Computed values

non-crystalline Si₃N₄ with 4.3 surface NH₂ and 4.3 surface NH per square nanometer, Hf(NO3)4 adsorbed on a full inhibitor layer of acetylacetone (enol) (bound by Hacac + NH2* → C5H7O2* + NH3; 3.4 per nm²), less one molecule per cell,, in-plane cell area 1.16 nm², pressure of the gas 10 Pa by transition-state theory on r²SCAN+rVV10 (remark: not checked against measurements; one patch of a glass that a learned potential made; the slab has a lower form; with estimated vibrations) => log10 of the equilibrium fractional coverage by the intact molecule, ignoring reactions (250 °C) -0.7
TiN (100), bare, (1-ethyl-1,4-cyclohexadiene)(ethylbenzene)ruthenium adsorbed on a full inhibitor layer of acetylacetone (enol) (bound by Hacac → C5H7O2* + ½ H2; 3.4 per nm²), less one molecule per cell,, in-plane cell area 1.78 nm², pressure of the gas 10 Pa by transition-state theory on r²SCAN+rVV10 (remark: not checked against measurements; its electronic state is in doubt; with estimated vibrations) => log10 of the equilibrium fractional coverage by the intact molecule, ignoring reactions (250 °C) -9.2